Calculated properties

Calculations on PdAg4Zn15 (P4/mmm) with r2SCAN yield a per-atom electron population of the occupied Pd(4d) states of 9.6, an occupied Pd 4d band center relative to the Fermi level of -3.64 eV, a per-atom electron population of the occupied Ag(4d) states of 9.8, an occupied Ag 4d band center relative to the Fermi level of -5.86 eV, a per-atom electron population of the occupied Zn(3d) states of 10 and an occupied Zn 3d band center relative to the Fermi level of -8.02 eV.